Calculated properties

| compound | space group | theory | remark | magnetization M [μ_B/atom] |
|---|---|---|---|---|
| Ag$_3$VTe$_4$ | P$\bar{4}$3m, No. 215 | r2SCAN+rVV10 | - | 0.00 |
| Al$_4$Bi$_3$As | P$\bar{4}$3m, No. 215 | r2SCAN+rVV10 | - | 0.00 |
| Cu$_2$C$_6$N$_5$H$_4$Br | Cc, No. 9 | r2SCAN+rVV10 | - | 0.00 |
| Fe$_3$CoAl$_4$ | I4/mmm, No. 139 | r2SCAN | the magnetic order is undecided | 0.41 |
| Ca$_2$Rh$_3$Au | R$\bar{3}$m, No. 166 | r2SCAN | - | 0.00 |
| Cu2MgSiTe4 | I-4 | HSE06 | - | 0.00 |
| MgAlCrO$_4$ | Imma, No. 74 | r2SCAN | - | 0.00 |
| LiCd2InTe4 | I-42m | r2SCAN+rVV10 | - | 0.00 |
| MoPt | P4/mmm, No. 123 | r2SCAN | - | 0.00 |
| ScHf$_3$Zr$_2$ | P6mm, No. 183 | r2SCAN | - | 0.00 |
| CsNdZnTe$_3$ | Cmcm, No. 63 | r2SCAN | 4f moments left out | 0.00 |
| Ba$_3$MgTa$_2$O$_9$ | P$\bar{3}$m1, No. 164 | r2SCAN | - | 0.00 |
| La4ThSbTe4 | I4/m | r2SCAN+rVV10 | - | 0.00 |
| Fe$_5$Ni | P$\bar{3}$m1, No. 164 | r2SCAN | - | 2.42 |
| Ba2MnTiO6 | Fm-3m | r2SCAN+U | - | 0.00 |
| RbNbO$_3$ | P4mm, No. 99 | r2SCAN | - | 0.00 |